{"formula": "RhCp(CO)2 adsorbed on Al/Rh-terminated RhAl(110)", "xc": "r²SCAN+rVV10//rev-vdW-DF2", "remark": "the same calculation in rev-vdW-DF2 missed its lab check on binding energies", "adsorption free energy in the harmonic approximation at 200 °C and 10 Pa [eV]": -1.54, "adsorption free energy in the harmonic approximation at 300 °C and 10 Pa [eV]": -1.24, "adsorption free energy in the harmonic approximation at 400 °C and 10 Pa [eV]": -0.95}
{"formula": "adsorbed SiH3SiH2 on Si-terminated tetragonal MoSi2(112)", "xc": "rev-vdW-DF2", "q_ads (Bader) [e]": 0.02, "Δφ on adsorption at 1.24 nm² per adsorbate [eV]": 0.02, "largest harmonic frequency of the adsorbed species [1/cm]": 2145}
{"formula": "rock salt AlN with Sc on 33.3% of the cation sites", "case": "stress-free, one quasi-random Al32Sc16N48 cell", "xc": "HSE06 on r²SCAN+rVV10 geometries", "remark": "the same calculation in r2SCAN+rVV10 missed its lab check", "energy difference from the wurtzite phase, E − E_wurtzite [meV per formula unit]": 55.8}
{"formula": "α-GeTe", "case": "interstitial Al atom (Al_i)", "xc": "HSE06", "remark": "a charge may not be stable; a lower state may be missing; spin-orbit coupling matters here, and is left out; this method missed its lab check", "(+/3+) level relative to the valence band maximum [eV]": 0.14, "(+/3+) level's depth below the conduction band minimum [eV]": 0.59}